Pu2In3Bi3 (Pmmm) | r2SCAN | elongation of the equilibrium morphology 1.01 | flatness of the minimum-surface-energy crystal shape 1.149 | surface energy weighted by Wulff facet area fractions 0.55 J m⁻² | formation energy at a particle size of 5 nm -0.312 eV atom⁻¹
HfSnO4 (Cmmm, No. 65) | r2SCAN | elongation of the equilibrium morphology 1.19 | flatness of the minimum-surface-energy crystal shape 1.13 | relative area of the most exposed facet family in the Wulff construction 37 % | surface energy weighted by Wulff facet area fractions 1.494 J m⁻² | formation energy at a particle size of 5 nm -2.660 eV atom⁻¹ | sphericity of the equilibrium crystal shape 0.93
baddeleyite-type scandium oxyfluoride | r²SCAN+rVV10 | elongation of the equilibrium morphology 1.001 | flatness of the minimum-surface-energy crystal shape 1.27 | relative area of the most exposed facet family in the Wulff construction 44 % | surface energy weighted by Wulff facet area fractions 1.10 J m⁻² | formation energy at a particle size of 5 nm -4.025 eV atom⁻¹ | sphericity of the equilibrium crystal shape 0.89
Ba2CuO4 (I4/mmm, No. 139) | r²SCAN+rVV10 | elongation of the equilibrium morphology 1 | flatness of the minimum-surface-energy crystal shape 1.62 | relative area of the most exposed facet family in the Wulff construction 40 % | surface energy weighted by Wulff facet area fractions 0.795 J m⁻² | formation energy at a particle size of 5 nm -1.913 eV atom⁻¹ | sphericity of the equilibrium crystal shape 0.88
YTiSbO6 (P312) | r2SCAN | elongation of the equilibrium morphology 1 | flatness of the minimum-surface-energy crystal shape 1.15 | surface energy weighted by Wulff facet area fractions 1.12 J m⁻² | formation energy at a particle size of 5 nm -2.730 eV atom⁻¹ | sphericity of the equilibrium crystal shape 0.922
LiSnTe2 (C2/c, No. 15) | r²SCAN+rVV10 | elongation of the equilibrium morphology 1.08 | flatness of the minimum-surface-energy crystal shape 1.02 | relative area of the most exposed facet family in the Wulff construction 31 % | surface energy weighted by Wulff facet area fractions 0.393 J m⁻² | formation energy at a particle size of 5 nm -0.481 eV atom⁻¹ | sphericity of the equilibrium crystal shape 0.93
InIr2O6 (P21/m, No. 11) | r2SCAN | elongation of the equilibrium morphology 1.1 | flatness of the minimum-surface-energy crystal shape 1.32 | relative area of the most exposed facet family in the Wulff construction 28 % | surface energy weighted by Wulff facet area fractions 1.33 J m⁻² | formation energy at a particle size of 5 nm -0.934 eV atom⁻¹ | sphericity of the equilibrium crystal shape 0.91
SrCuO2(O2) (P-1, No. 2) | r²SCAN+U+rVV10 | elongation of the equilibrium morphology 1.27 | flatness of the minimum-surface-energy crystal shape 1.34 | relative area of the most exposed facet family in the Wulff construction 32 % | surface energy weighted by Wulff facet area fractions 0.59 J m⁻² | formation energy at a particle size of 5 nm -1.254 eV atom⁻¹ | sphericity of the equilibrium crystal shape 0.83
Sm10Sb3Te3 (P-62m, No. 189) | r²SCAN+rVV10 | elongation of the equilibrium morphology 1 | flatness of the minimum-surface-energy crystal shape 1 | relative area of the most exposed facet family in the Wulff construction 44 % | surface energy weighted by Wulff facet area fractions 1.07 J m⁻² | formation energy at a particle size of 5 nm -0.972 eV atom⁻¹ | sphericity of the equilibrium crystal shape 0.95
Hf3Si (P42/n, No. 86) | r2SCAN | elongation of the equilibrium morphology 1 | flatness of the minimum-surface-energy crystal shape 1.01 | relative area of the most exposed facet family in the Wulff construction 21 % | surface energy weighted by Wulff facet area fractions 2.13 J m⁻² | formation energy at a particle size of 5 nm -0.228 eV atom⁻¹ | sphericity of the equilibrium crystal shape 0.97
murchisite (Cr5S6) (P-31c, No. 163) | r2SCAN | elongation of the equilibrium morphology 1.03 | flatness of the minimum-surface-energy crystal shape 1 | surface energy weighted by Wulff facet area fractions 0.70 J m⁻² | formation energy at a particle size of 5 nm -0.883 eV atom⁻¹ | sphericity of the equilibrium crystal shape 0.94
YMoB3 (P21/m, No. 11) | r2SCAN | elongation of the equilibrium morphology 1.04 | flatness of the minimum-surface-energy crystal shape 1 | relative area of the most exposed facet family in the Wulff construction 27 % | surface energy weighted by Wulff facet area fractions 2.293 J m⁻² | formation energy at a particle size of 5 nm -0.437 eV atom⁻¹ | sphericity of the equilibrium crystal shape 0.93
CeRuPN (P4/nmm, No. 129) | r2SCAN | elongation of the equilibrium morphology 1 | flatness of the minimum-surface-energy crystal shape 1.61 | relative area of the most exposed facet family in the Wulff construction 38 % | surface energy weighted by Wulff facet area fractions 1.41 J m⁻² | formation energy at a particle size of 5 nm -1.147 eV atom⁻¹ | sphericity of the equilibrium crystal shape 0.91
inverse perovskite Sc3AlN | r2SCAN | elongation of the equilibrium morphology 1 | flatness of the minimum-surface-energy crystal shape 1 | relative area of the most exposed facet family in the Wulff construction 65 % | surface energy weighted by Wulff facet area fractions 1.666 J m⁻² | formation energy at a particle size of 5 nm -0.965 eV atom⁻¹ | sphericity of the equilibrium crystal shape 0.92
LaRuGa2 (Pnma, No. 62) | r²SCAN+rVV10 | elongation of the equilibrium morphology 1.07 | flatness of the minimum-surface-energy crystal shape 1.03 | relative area of the most exposed facet family in the Wulff construction 20 % | surface energy weighted by Wulff facet area fractions 1.413 J m⁻² | formation energy at a particle size of 5 nm -0.426 eV atom⁻¹ | sphericity of the equilibrium crystal shape 0.96
TiWB (Cmcm, No. 63) | r2SCAN | elongation of the equilibrium morphology 1.04 | flatness of the minimum-surface-energy crystal shape 1.02 | relative area of the most exposed facet family in the Wulff construction 32.7 % | surface energy weighted by Wulff facet area fractions 3.28 J m⁻² | formation energy at a particle size of 5 nm -0.293 eV atom⁻¹ | sphericity of the equilibrium crystal shape 0.96
C49 titanium disilicide | r2SCAN | elongation of the equilibrium morphology 1.03 | flatness of the minimum-surface-energy crystal shape 1.06 | relative area of the most exposed facet family in the Wulff construction 24 % | surface energy weighted by Wulff facet area fractions 1.69 J m⁻² | formation energy at a particle size of 5 nm -0.360 eV atom⁻¹ | sphericity of the equilibrium crystal shape 0.96
Sr2Ga7Ge (P-4m2) | r²SCAN+rVV10 | elongation of the equilibrium morphology 1.17 | flatness of the minimum-surface-energy crystal shape 1 | surface energy weighted by Wulff facet area fractions 0.85 J m⁻² | formation energy at a particle size of 5 nm -0.314 eV atom⁻¹ | sphericity of the equilibrium crystal shape 0.94
SrIn6 (P4/nbm, No. 125) | r²SCAN+rVV10 (remark: with most of the surface rearranged) | elongation of the equilibrium morphology 1.16 | flatness of the minimum-surface-energy crystal shape 1 | relative area of the most exposed facet family in the Wulff construction 37 % | surface energy weighted by Wulff facet area fractions 0.694 J m⁻² | formation energy at a particle size of 5 nm -0.146 eV atom⁻¹ | sphericity of the equilibrium crystal shape 0.97
Ho2NiMnO6 (P21/c) | r²SCAN+U | elongation of the equilibrium morphology 1.01 | flatness of the minimum-surface-energy crystal shape 1.06 | relative area of the most exposed facet family in the Wulff construction 33 % | surface energy weighted by Wulff facet area fractions 1.67 J m⁻² | formation energy at a particle size of 5 nm -2.765 eV atom⁻¹ | sphericity of the equilibrium crystal shape 0.924
Co2Ge (Pnma) | r2SCAN | elongation of the equilibrium morphology 1.03 | flatness of the minimum-surface-energy crystal shape 1.01 | relative area of the most exposed facet family in the Wulff construction 33 % | surface energy weighted by Wulff facet area fractions 1.47 J m⁻² | formation energy at a particle size of 5 nm 0.146 eV atom⁻¹ | sphericity of the equilibrium crystal shape 0.93
thortveitite-type scandium disilicate | r²SCAN+U | elongation of the equilibrium morphology 1.117 | flatness of the minimum-surface-energy crystal shape 1.34 | relative area of the most exposed facet family in the Wulff construction 46 % | surface energy weighted by Wulff facet area fractions 1.20 J m⁻² | formation energy at a particle size of 5 nm -3.419 eV atom⁻¹ | sphericity of the equilibrium crystal shape 0.89
AlGeSe (R-3m, No. 166) | r²SCAN+rVV10 | elongation of the equilibrium morphology 1 | flatness of the minimum-surface-energy crystal shape 6.61 | relative area of the most exposed facet family in the Wulff construction 79 % | surface energy weighted by Wulff facet area fractions 0.28 J m⁻² | formation energy at a particle size of 5 nm -0.482 eV atom⁻¹ | sphericity of the equilibrium crystal shape 0.54
CaFe2B6 (Immm, No. 71) | r2SCAN | elongation of the equilibrium morphology 1.18 | flatness of the minimum-surface-energy crystal shape 1.12 | surface energy weighted by Wulff facet area fractions 2.11 J m⁻² | formation energy at a particle size of 5 nm -0.202 eV atom⁻¹
SrPtIn (Pnma) | r²SCAN+rVV10 | elongation of the equilibrium morphology 1.03 | flatness of the minimum-surface-energy crystal shape 1.1 | relative area of the most exposed facet family in the Wulff construction 33 % | surface energy weighted by Wulff facet area fractions 0.943 J m⁻² | formation energy at a particle size of 5 nm -0.686 eV atom⁻¹ | sphericity of the equilibrium crystal shape 0.95
Dy4SeS3 (P63/mmc) | r2SCAN | elongation of the equilibrium morphology 1.1 | flatness of the minimum-surface-energy crystal shape 1 | relative area of the most exposed facet family in the Wulff construction 45 % | surface energy weighted by Wulff facet area fractions 0.96 J m⁻² | formation energy at a particle size of 5 nm -2.050 eV atom⁻¹ | sphericity of the equilibrium crystal shape 0.95
Sr4As3 (Pbam, No. 55) | r²SCAN+rVV10 | elongation of the equilibrium morphology 1 | flatness of the minimum-surface-energy crystal shape 1.062 | relative area of the most exposed facet family in the Wulff construction 32 % | surface energy weighted by Wulff facet area fractions 0.78 J m⁻² | formation energy at a particle size of 5 nm -1.178 eV atom⁻¹ | sphericity of the equilibrium crystal shape 0.94
Nb4VNi4P4 (I4/m) | r2SCAN | elongation of the equilibrium morphology 1.06 | flatness of the minimum-surface-energy crystal shape 1 | relative area of the most exposed facet family in the Wulff construction 28 % | surface energy weighted by Wulff facet area fractions 2.17 J m⁻² | formation energy at a particle size of 5 nm -0.700 eV atom⁻¹ | sphericity of the equilibrium crystal shape 0.96
ZrTi7N8 (Fm-3m, No. 225) | r2SCAN | elongation of the equilibrium morphology 1 | flatness of the minimum-surface-energy crystal shape 1 | surface energy weighted by Wulff facet area fractions 1.463 J m⁻² | formation energy at a particle size of 5 nm -1.777 eV atom⁻¹
Ca4Fe9O17 (C2, No. 5) | r2SCAN | elongation of the equilibrium morphology 1.17 | flatness of the minimum-surface-energy crystal shape 1.01 | relative area of the most exposed facet family in the Wulff construction 24 % | surface energy weighted by Wulff facet area fractions 1.08 J m⁻² | formation energy at a particle size of 5 nm -2.000 eV atom⁻¹ | sphericity of the equilibrium crystal shape 0.92
Bi2In3O8 (C2/m) | r2SCAN | elongation of the equilibrium morphology 1.04 | flatness of the minimum-surface-energy crystal shape 2.836 | relative area of the most exposed facet family in the Wulff construction 58 % | surface energy weighted by Wulff facet area fractions 0.47 J m⁻² | formation energy at a particle size of 5 nm -1.404 eV atom⁻¹
MnPd14Sb (P4/mmm, No. 123) | r2SCAN | elongation of the equilibrium morphology 1 | flatness of the minimum-surface-energy crystal shape 1.003 | surface energy weighted by Wulff facet area fractions 1.50 J m⁻² | formation energy at a particle size of 5 nm -0.025 eV atom⁻¹